formula & space group & case & functional & result \\
\hline
Mn$_3$FeCo$_4$ & P4/mmm & (001) face & RPBE & E$_{ads}$(O) from RPBE -0.80 eV; E$_{ads}$(C) from RPBE 1.00 eV; difference in energy of adsorption (C minus O) at the GGA-RPBE level 1.81 eV \\
Rh$_7$In$_3$ & P2$_1$/m & (10$\bar{2}$) face & RPBE & E$_{ads}$(O) from RPBE 0.70 eV; CO adsorption energy using the revised PBE functional of Hammer, Hansen and Nørskov -1.76 eV; RPBE adsorption energy of O relative to that of CO 2.45 eV \\
ZnAlAsSe & R3m & (11$\bar{2}$0) face & RPBE & E$_{ads}$(O) from RPBE 0.20 eV; CO adsorption energy using the revised PBE functional of Hammer, Hansen and Nørskov -0.33 eV; RPBE adsorption energy of O relative to that of CO 0.53 eV \\
Sc$_5$Bi$_4$Se & I4/mmm & (001) face & RPBE & E$_{ads}$(O) from RPBE -0.62 eV; CO adsorption energy using the revised PBE functional of Hammer, Hansen and Nørskov -0.62 eV; RPBE adsorption energy of O relative to that of CO 0.00 eV \\